First-principles data

r²SCAN+rVV10 run on Pca2_1 ZrO2 (100) slab in vacuum (6 cation layers), polar axis c, 1×2 cell, bare, doped with 1 La for Zr and 1 interstitial H per 51 Å² cell, dopants in the second cation layer (remark: this method missed its lab check; includes a move of the H to the surface) finished: segregation energy from the film's middle (negative if favorable) = -1.013 eV per La
r²SCAN on r²SCAN+rVV10 geometries run on a free-standing (001) film of 6 cation layers cut from polar orthorhombic (Pca21) HfO2, polar axis c, 1×2 cell, with 2 × (OH⁻ added on the positive face and H⁺ added on the negative face), doped with 1 La for Hf and 1 F for O per 52 Å² cell, dopants in the outermost cation layer at the polarization's negative face (remark: the same calculation in r2SCAN+rVV10 missed its lab check) finished: segregation energy from the film's middle (negative if favorable) = -2.003 eV per La
one-shot HSE06 on r²SCAN+rVV10 orbitals and geometries run on a free-standing (-111) film of 6 cation layers cut from monoclinic (P21/c) Hf0.5Zr0.5O2, Hf and Zr in alternate planes, bare, doped with 2 La for Hf and 1 O vacancy per 44 Å² cell, dopants in the outermost cation layer (remark: the same calculation in r2SCAN+rVV10 missed its lab check) finished: segregation energy from the film's middle (negative if favorable) = -1.537 eV per La